Computed values

gaseous AsHBr, name: bromohydridoarsenic | binary-encounter-Bethe (BEB) theory on G0W0 levels//ωB97X-D3(BJ) (remark: not checked against measurements) | electron-impact ionisation rate coefficient for Maxwellian electrons at kT = 2 eV 4.1e-16 m³/s | electron-impact ionisation rate coefficient for Maxwellian electrons at kT = 3 eV 3e-15 m³/s | electron-impact ionisation rate coefficient for Maxwellian electrons at kT = 5 eV 1.7e-14 m³/s | electron-impact ionisation rate coefficient for Maxwellian electrons at kT = 10 eV 7.8e-14 m³/s
gaseous ReO(OMe), name: methoxooxorhenium | binary-encounter-Bethe (BEB) theory on G0W0 levels//ωB97X-D3(BJ) (remark: not checked against measurements) | electron-impact ionisation rate coefficient for Maxwellian electrons at kT = 2 eV 5.9e-16 m³/s | electron-impact ionisation rate coefficient for Maxwellian electrons at kT = 3 eV 3.6e-15 m³/s | electron-impact ionisation rate coefficient for Maxwellian electrons at kT = 5 eV 1.9e-14 m³/s | electron-impact ionisation rate coefficient for Maxwellian electrons at kT = 10 eV 8.9e-14 m³/s
gaseous TiH3, name: titanium trihydride | binary-encounter-Bethe (BEB) theory on Hartree-Fock orbitals with an ωB97M-V threshold (remark: not checked against measurements) | electron-impact ionisation rate coefficient for Maxwellian electrons at kT = 2 eV 2.4e-16 m³/s | electron-impact ionisation rate coefficient for Maxwellian electrons at kT = 3 eV 1.8e-15 m³/s | electron-impact ionisation rate coefficient for Maxwellian electrons at kT = 5 eV 1e-14 m³/s | electron-impact ionisation rate coefficient for Maxwellian electrons at kT = 10 eV 4.7e-14 m³/s
gaseous Te(OH), name: hydroxotellurium | binary-encounter-Bethe (BEB) theory on G0W0 levels//ωB97X-D3(BJ) (remark: not checked against measurements) | electron-impact ionisation rate coefficient for Maxwellian electrons at kT = 2 eV 5.8e-16 m³/s | electron-impact ionisation rate coefficient for Maxwellian electrons at kT = 3 eV 3.4e-15 m³/s | electron-impact ionisation rate coefficient for Maxwellian electrons at kT = 5 eV 1.6e-14 m³/s | electron-impact ionisation rate coefficient for Maxwellian electrons at kT = 10 eV 6.6e-14 m³/s
gaseous SnMe3I, name: iodotrimethyltin | binary-encounter-Bethe (BEB) theory on G0W0 levels//ωB97X-D3(BJ) (remark: not checked against measurements) | electron-impact ionisation rate coefficient for Maxwellian electrons at kT = 2 eV 8.4e-16 m³/s | electron-impact ionisation rate coefficient for Maxwellian electrons at kT = 3 eV 6e-15 m³/s | electron-impact ionisation rate coefficient for Maxwellian electrons at kT = 5 eV 3.5e-14 m³/s | electron-impact ionisation rate coefficient for Maxwellian electrons at kT = 10 eV 1.6e-13 m³/s
gaseous SbMe2(NiPr2), name: (diisopropylamido)dimethylantimony | binary-encounter-Bethe (BEB) theory on G0W0 levels//ωB97X-D3(BJ) (remark: not checked against measurements) | electron-impact ionisation rate coefficient for Maxwellian electrons at kT = 2 eV 1.2e-15 m³/s | electron-impact ionisation rate coefficient for Maxwellian electrons at kT = 3 eV 8.2e-15 m³/s | electron-impact ionisation rate coefficient for Maxwellian electrons at kT = 5 eV 4.8e-14 m³/s | electron-impact ionisation rate coefficient for Maxwellian electrons at kT = 10 eV 2.4e-13 m³/s
gaseous GaMe2(OAc), name: (acetato)dimethylgallium | binary-encounter-Bethe (BEB) theory on G0W0 levels//ωB97X-D3(BJ) (remark: not checked against measurements) | electron-impact ionisation rate coefficient for Maxwellian electrons at kT = 2 eV 2.7e-16 m³/s | electron-impact ionisation rate coefficient for Maxwellian electrons at kT = 3 eV 2.5e-15 m³/s | electron-impact ionisation rate coefficient for Maxwellian electrons at kT = 5 eV 1.9e-14 m³/s | electron-impact ionisation rate coefficient for Maxwellian electrons at kT = 10 eV 1.1e-13 m³/s
gaseous Rh(hfac)(CO), name: carbonyl(hexafluoroacetylacetonato)rhodium | binary-encounter-Bethe (BEB) theory on G0W0 levels//ωB97X-D3(BJ) (remark: not checked against measurements) | electron-impact ionisation rate coefficient for Maxwellian electrons at kT = 2 eV 6.1e-16 m³/s | electron-impact ionisation rate coefficient for Maxwellian electrons at kT = 3 eV 4.4e-15 m³/s | electron-impact ionisation rate coefficient for Maxwellian electrons at kT = 5 eV 2.7e-14 m³/s | electron-impact ionisation rate coefficient for Maxwellian electrons at kT = 10 eV 1.5e-13 m³/s
gaseous AlCl2(NH2), name: amidodichloroaluminium | binary-encounter-Bethe (BEB) theory on G0W0 levels//ωB97X-D3(BJ) (remark: not checked against measurements) | electron-impact ionisation rate coefficient for Maxwellian electrons at kT = 2 eV 2.1e-16 m³/s | electron-impact ionisation rate coefficient for Maxwellian electrons at kT = 3 eV 2.1e-15 m³/s | electron-impact ionisation rate coefficient for Maxwellian electrons at kT = 5 eV 1.5e-14 m³/s | electron-impact ionisation rate coefficient for Maxwellian electrons at kT = 10 eV 8.4e-14 m³/s
gaseous InCl2(NH3), name: amminedichloroindium | binary-encounter-Bethe (BEB) theory on G0W0 levels//ωB97X-D3(BJ) (remark: not checked against measurements) | electron-impact ionisation rate coefficient for Maxwellian electrons at kT = 2 eV 5.7e-16 m³/s | electron-impact ionisation rate coefficient for Maxwellian electrons at kT = 3 eV 4.2e-15 m³/s | electron-impact ionisation rate coefficient for Maxwellian electrons at kT = 5 eV 2.4e-14 m³/s | electron-impact ionisation rate coefficient for Maxwellian electrons at kT = 10 eV 1.1e-13 m³/s
gaseous GaF2I, name: difluoroiodogallium | binary-encounter-Bethe (BEB) theory on G0W0 levels//ωB97X-D3(BJ) (remark: not checked against measurements) | electron-impact ionisation rate coefficient for Maxwellian electrons at kT = 2 eV 1.9e-16 m³/s | electron-impact ionisation rate coefficient for Maxwellian electrons at kT = 3 eV 1.7e-15 m³/s | electron-impact ionisation rate coefficient for Maxwellian electrons at kT = 5 eV 1.2e-14 m³/s | electron-impact ionisation rate coefficient for Maxwellian electrons at kT = 10 eV 6.3e-14 m³/s
gaseous Se(NEtMe)2, name: bis(ethylmethylamido)selenium | binary-encounter-Bethe (BEB) theory on G0W0 levels//ωB97X-D3(BJ) (remark: not checked against measurements) | electron-impact ionisation rate coefficient for Maxwellian electrons at kT = 2 eV 1.1e-15 m³/s | electron-impact ionisation rate coefficient for Maxwellian electrons at kT = 3 eV 7.3e-15 m³/s | electron-impact ionisation rate coefficient for Maxwellian electrons at kT = 5 eV 4.2e-14 m³/s | electron-impact ionisation rate coefficient for Maxwellian electrons at kT = 10 eV 2e-13 m³/s
gaseous AlH3(NCMe), name: (acetonitrile)trihydridoaluminium | binary-encounter-Bethe (BEB) theory on G0W0 levels//ωB97X-D3(BJ) (remark: not checked against measurements) | electron-impact ionisation rate coefficient for Maxwellian electrons at kT = 2 eV 4e-16 m³/s | electron-impact ionisation rate coefficient for Maxwellian electrons at kT = 3 eV 3e-15 m³/s | electron-impact ionisation rate coefficient for Maxwellian electrons at kT = 5 eV 1.8e-14 m³/s | electron-impact ionisation rate coefficient for Maxwellian electrons at kT = 10 eV 8.5e-14 m³/s
gaseous RuI3, name: ruthenium triiodide | binary-encounter-Bethe (BEB) theory on G0W0 levels//ωB97X-D3(BJ) (remark: not checked against measurements) | electron-impact ionisation rate coefficient for Maxwellian electrons at kT = 2 eV 1.3e-15 m³/s | electron-impact ionisation rate coefficient for Maxwellian electrons at kT = 3 eV 8.9e-15 m³/s | electron-impact ionisation rate coefficient for Maxwellian electrons at kT = 5 eV 4.8e-14 m³/s | electron-impact ionisation rate coefficient for Maxwellian electrons at kT = 10 eV 2e-13 m³/s
gaseous Te(NMe2)2, name: bis(dimethylamido)tellurium | binary-encounter-Bethe (BEB) theory on G0W0 levels//ωB97X-D3(BJ) (remark: not checked against measurements) | electron-impact ionisation rate coefficient for Maxwellian electrons at kT = 2 eV 1.4e-15 m³/s | electron-impact ionisation rate coefficient for Maxwellian electrons at kT = 3 eV 7.9e-15 m³/s | electron-impact ionisation rate coefficient for Maxwellian electrons at kT = 5 eV 4.1e-14 m³/s | electron-impact ionisation rate coefficient for Maxwellian electrons at kT = 10 eV 1.8e-13 m³/s
gaseous Ga(OSiH3), name: (siloxo)gallium | binary-encounter-Bethe (BEB) theory on G0W0 levels//ωB97X-D3(BJ) (remark: not checked against measurements) | electron-impact ionisation rate coefficient for Maxwellian electrons at kT = 2 eV 2.5e-16 m³/s | electron-impact ionisation rate coefficient for Maxwellian electrons at kT = 3 eV 2.1e-15 m³/s | electron-impact ionisation rate coefficient for Maxwellian electrons at kT = 5 eV 1.3e-14 m³/s | electron-impact ionisation rate coefficient for Maxwellian electrons at kT = 10 eV 6.7e-14 m³/s
gaseous HfCpMe3, name: (cyclopentadienyl)trimethylhafnium | binary-encounter-Bethe (BEB) theory on G0W0 levels//ωB97X-D3(BJ) (remark: not checked against measurements) | electron-impact ionisation rate coefficient for Maxwellian electrons at kT = 2 eV 1e-15 m³/s | electron-impact ionisation rate coefficient for Maxwellian electrons at kT = 3 eV 7.2e-15 m³/s | electron-impact ionisation rate coefficient for Maxwellian electrons at kT = 5 eV 4.3e-14 m³/s | electron-impact ionisation rate coefficient for Maxwellian electrons at kT = 10 eV 2.1e-13 m³/s
gaseous W(CO)4(NCMe), name: (acetonitrile)tetracarbonyltungsten | binary-encounter-Bethe (BEB) theory on Hartree-Fock orbitals with an ωB97M-V threshold (remark: not checked against measurements) | electron-impact ionisation rate coefficient for Maxwellian electrons at kT = 2 eV 8.8e-16 m³/s | electron-impact ionisation rate coefficient for Maxwellian electrons at kT = 3 eV 5.1e-15 m³/s | electron-impact ionisation rate coefficient for Maxwellian electrons at kT = 5 eV 2.7e-14 m³/s | electron-impact ionisation rate coefficient for Maxwellian electrons at kT = 10 eV 1.3e-13 m³/s
gaseous Au(OH), name: hydroxogold | binary-encounter-Bethe (BEB) theory on G0W0 levels//ωB97X-D3(BJ) (remark: not checked against measurements) | electron-impact ionisation rate coefficient for Maxwellian electrons at kT = 2 eV 2.7e-16 m³/s | electron-impact ionisation rate coefficient for Maxwellian electrons at kT = 3 eV 2.2e-15 m³/s | electron-impact ionisation rate coefficient for Maxwellian electrons at kT = 5 eV 1.3e-14 m³/s | electron-impact ionisation rate coefficient for Maxwellian electrons at kT = 10 eV 6.6e-14 m³/s
gaseous Zr(NMe2)3(OSiH3), name: tris(dimethylamido)(siloxo)zirconium | binary-encounter-Bethe (BEB) theory on G0W0 levels//ωB97X-D3(BJ) (remark: not checked against measurements) | electron-impact ionisation rate coefficient for Maxwellian electrons at kT = 2 eV 1.3e-15 m³/s | electron-impact ionisation rate coefficient for Maxwellian electrons at kT = 3 eV 9.2e-15 m³/s | electron-impact ionisation rate coefficient for Maxwellian electrons at kT = 5 eV 5.4e-14 m³/s | electron-impact ionisation rate coefficient for Maxwellian electrons at kT = 10 eV 2.7e-13 m³/s
gaseous GeHMeCl2, name: dichloro(methyl)germane | binary-encounter-Bethe (BEB) theory on G0W0 levels//ωB97X-D3(BJ) (remark: not checked against measurements) | electron-impact ionisation rate coefficient for Maxwellian electrons at kT = 2 eV 2.3e-16 m³/s | electron-impact ionisation rate coefficient for Maxwellian electrons at kT = 3 eV 2.3e-15 m³/s | electron-impact ionisation rate coefficient for Maxwellian electrons at kT = 5 eV 1.7e-14 m³/s | electron-impact ionisation rate coefficient for Maxwellian electrons at kT = 10 eV 9.5e-14 m³/s
gaseous AlHMe, name: hydrido(methyl)aluminium | binary-encounter-Bethe (BEB) theory on G0W0 levels//ωB97X-D3(BJ) (remark: not checked against measurements) | electron-impact ionisation rate coefficient for Maxwellian electrons at kT = 2 eV 5.7e-16 m³/s | electron-impact ionisation rate coefficient for Maxwellian electrons at kT = 3 eV 3.3e-15 m³/s | electron-impact ionisation rate coefficient for Maxwellian electrons at kT = 5 eV 1.6e-14 m³/s | electron-impact ionisation rate coefficient for Maxwellian electrons at kT = 10 eV 6.7e-14 m³/s
gaseous Ir(MeCp)(C4H6), name: (butadiene)(methylcyclopentadienyl)iridium | binary-encounter-Bethe (BEB) theory on G0W0 levels//ωB97X-D3(BJ) (remark: not checked against measurements) | electron-impact ionisation rate coefficient for Maxwellian electrons at kT = 2 eV 2.2e-15 m³/s | electron-impact ionisation rate coefficient for Maxwellian electrons at kT = 3 eV 1.2e-14 m³/s | electron-impact ionisation rate coefficient for Maxwellian electrons at kT = 5 eV 6.2e-14 m³/s | electron-impact ionisation rate coefficient for Maxwellian electrons at kT = 10 eV 2.7e-13 m³/s
gaseous Te(NMe2)(OH), name: (dimethylamido)(hydroxo)tellurium | binary-encounter-Bethe (BEB) theory on G0W0 levels//ωB97X-D3(BJ) (remark: not checked against measurements) | electron-impact ionisation rate coefficient for Maxwellian electrons at kT = 2 eV 8.6e-16 m³/s | electron-impact ionisation rate coefficient for Maxwellian electrons at kT = 3 eV 5.2e-15 m³/s | electron-impact ionisation rate coefficient for Maxwellian electrons at kT = 5 eV 2.7e-14 m³/s | electron-impact ionisation rate coefficient for Maxwellian electrons at kT = 10 eV 1.2e-13 m³/s